First-principles data

| Formula | Symmetry | System | expt. | Method | Remark | Result |
|---|---|---|---|---|---|---|
| gallium aluminum boride (GaAl4B6) | R-3m | spin-orbit: if heavy | - | DFT-r2SCAN | - | logarithmic mean energy of the phonons that couple in r2SCAN, with any correction for spin-orbit coupling 25.4 meV; London penetration depth without defects in r2SCAN, with any correction for spin-orbit coupling 30 nm; coherence length without defects in r2SCAN, with any correction for spin-orbit coupling 131 nm; spread of the superconducting gap over the Fermi surface in r2SCAN, with any correction for spin-orbit coupling 71 %; product of λ and the phonons' mean square energy in r2SCAN, with any correction for spin-orbit coupling 1348 meV² |
| beryllium gallium oxide (BeGa2O4) | I-42d | - | - | r2SCAN, at 300 K with vibrations | - | volume at 300 K with vibrations by r2SCAN 10.14 Å³ per atom |
| AgAlO2 | P63/mmc | - | - | DFT-r2SCAN | - | lattice thermal conductivity along a at 300 K by the Boltzmann equation in r2SCAN 44.63 W/(m K); lattice thermal conductivity along b at 300 K by the Boltzmann equation in r2SCAN 44.63 W/(m K); lattice thermal conductivity along c at 300 K by the Boltzmann equation in r2SCAN 39.37 W/(m K); free path beyond which half of the heat is carried at 300 K by the Boltzmann equation in r2SCAN 43.2 nm; mean lattice thermal conductivity with one isotope of each element at 300 K by the Boltzmann equation in r2SCAN 43.50 W/(m K); share of the heat-carrying phonons' scattering that is by four-phonon collisions at 300 K by the Boltzmann equation in r2SCAN 12.0 % |
| ScGeAsO6 | P312 | - | - | DFT-HSE06 | - | computed band gap 5.5 eV |
| V7SbO20 | P1 | - | - | r2SCAN+rVV10 | - | density 4.61 g/cm³; energy above competing phases 23 meV/atom; cohesive energy 5.73 eV/atom |
| B2O3 | Aea2 | - | - | DFT-HSE06 | - | net moment 0.0 μB per atom |
| Li4SiSb3 | Im-3m | - | - | DFT-r2SCAN | - | least plasma energy over polarisations 8.90 eV; ratio of the second-greatest to the greatest of the three principal plasma energies 1; share of sunlight that a flat surface absorbs 6 %; transmittance of daylight through a film 10 nm thick 40 %; plasmonic quality −ε1/ε2 at 532 nm 9.04; reflectance at 532 nm 95 % |
| intermetallic GdMnNi2Cu2 (1 0 0) | Imm2 | - | - | DFT-r2SCAN | - | surface energy 1.7 J/m² |
| lanthanum zinc silicide (LaZnSi) | P-6m2 | - | - | DFT-PBEsol | - | volume 22 Å³ per atom |
| MgPt3O6 | Cmmm | - | - | DFT-HSE06 | - | volume 11 Å³ per atom |
| double perovskite Ba2MgMoO6 | - | - | - | r2SCAN+U | - | shear modulus 82 GPa; Young's modulus 204 GPa |
| NaGeSi5 | Pnma | - | - | DFT-r2SCAN | - | volume 19 Å³ per atom |
| YSc2Al9 | P63/mmc | - | - | DFT-r2SCAN | - | computed band gap 0.0 eV |
| Mg3B2O2 | R-3m | - | - | linear response in r2SCAN | - | electron-phonon coupling λ 0.63 |
| Li2SrPbV2O8 | P-4 | - | - | DFT-r2SCAN | - | bulk modulus 64 GPa |
| NiMn(BO3)2 | R-3 | temperature: 300 | - | r2SCAN+U | without scattering by spins | lattice thermal conductivity in its best direction at 300 K by the Boltzmann equation in r2SCAN+U 26.49 W/(m K); mean lattice thermal conductivity with one isotope of each element at 300 K by the Boltzmann equation in r2SCAN+U 24.48 W/(m K); lattice thermal conductivity along a at 300 K by the Boltzmann equation in r2SCAN+U 26.49 W/(m K); lattice thermal conductivity along b at 300 K by the Boltzmann equation in r2SCAN+U 26.49 W/(m K); lattice thermal conductivity along c at 300 K by the Boltzmann equation in r2SCAN+U 18.77 W/(m K) |
| intermetallic Ra5ThAu2Hg2 | P4/mmm | - | - | DFT-PBEsol | - | bulk modulus 25 GPa |
| rhenium silicide (Re5Si3) | I4/mcm | - | Re5Si3 (phase not stated): density = 15.44 g/cm³ (X-ray) | DFT (LDA) | - | density 15.92 g/cm³; energy above competing phases 199 meV/atom; states at Fermi level 0.66 per eV per atom |
| HgGe2Si20P6H6 | R-3 | - | - | DFT-r2SCAN | - | density 2.36 g/cm³; energy above competing phases 46 meV/atom; cohesive energy 3.90 eV/atom |
| Ba3AlO4F | I4/mcm | - | - | DFT-r2SCAN | - | energy of formation -3.3 eV per atom |
| hafnium indium nitride (Hf3InN) | Cmcm | - | - | DFT-r2SCAN | - | bulk modulus 149 GPa |
| NaBaNb2O5N | Cm | - | - | at 0 K, r2SCAN | - | largest clamped Pockels coefficient r 60.85 pm/V; largest clamped n³r 707.3 pm/V; largest clamped n³r over the permittivity along the field 12.56 pm/V |
| delafossite CuAlO2 | R-3m | temperature: 600, bands: hse06, doping: 21 | - | Boltzmann transport at a constant relaxation time (r2SCAN's bands fitted to HSE06's, with spin-orbit coupling) | - | Seebeck coefficient with 10²¹ electrons per cm³ at 600 K from the bands alone -110 μV/K; conductivity mass with 10²¹ electrons per cm³ at 600 K 0.85 mₑ; complexity factor with 10²¹ electrons per cm³ at 600 K 3.6; peak power factor with electrons at 600 K for 10 fs 39.6 μW/(cm K²); peak power factor with electrons at 600 K for 10 fs along the best axis 40.3 μW/(cm K²); ratio of the best axis's peak power factor with electrons at 600 K to the worst axis's at that doping 1.6 |
| BaTe3 | P-421m | temperature: 600, bands: hse06, carriers: holes, doping: 19 | - | perturbation theory (r2SCAN) | - | electronic permittivity, as AMSET was given it 11.3 |